Calculated properties

1. amorphous InGaZnO4 (cooled at 3 K/ps), O atom (bonded to 3 In and 1 Ga; 2.99 Å from the defect) at interstitial H (charge -1; as a hydroxyl; nearest metals Ga at 2.4 Å, In at 2.5 Å, In at 2.8 Å, In at 3.2 Å and Zn at 3.3 Å): LAK on r2SCAN geometries (remark: such values missed their lab check; a learned potential made the glass; it may ionize in a larger cell; metals trap two of the electrons, and in HSE06 such forms are almost never as stable as charge +1; includes a lasting rearrangement of the glass; the sign means little, as η is near 1) ¹⁷O quadrupole coupling constant (C_Q) 1.07 MHz
2. OH-terminated amorphous SiO2 (4.1 OH nm⁻²), reaction O-H* + HfCl4 → O-HfCl3* + HCl at a full inhibitor layer of trimethoxy(phenyl)silane (bound by SiPh(OMe)3 + H* → SiC8H11O2* + CH4O; 2.1 per nm²), less one molecule per cell,, 1.45 nm² periodic slab, gas held at 10 Pa: transition-state theory on rev-vdW-DF2//r2SCAN+rVV10 (remark: not checked against measurements; one patch of a glass that a learned potential made; the reference layer relaxed to a lower form; the slab has a lower form; with estimated vibrations) Arrhenius parameter E_a for the rate constant from the adsorbed state at 250 °C 0.63 eV, log10(k/s⁻¹) from the adsorbed state at 250 °C 7.1, decadic logarithm of the reverse reaction rate constant, k in s⁻¹, at 250 °C 10.6, log10 of the reaction probability per surface collision at 250 °C -0.1